First-principles data

With HSE06, we obtain for an Ir-on-Zr substitution in m-zirconium dioxide (charge +2, spin 3/2, about C1 symmetry, nucleus: Zr with 7 O at 2.04 to 2.25 Å, 3.23 Å from the atom with the most spin) (remark: hardly checked against measurements for such a metal; the isotropic part is numerically unsure by about 3 MHz; the isotropic part lacks core polarization) a smallest-magnitude principal value of the ⁹¹Zr hyperfine tensor of -4.47 MHz, a zirconium-91 principal hyperfine coupling (intermediate in magnitude) of -4.86 MHz and a zirconium-91 principal hyperfine coupling (largest in magnitude) of -7.77 MHz. With rev-vdW-DF2, we obtain for the loss of one H atom from adsorbed CH$_{2}$N to the Co/Si-terminated CoSi$_{2}$(110) surface, leaving HCN* and H* (remark: this method missed its lab check) an activation energy from the adsorbed reactant of 1.13 eV.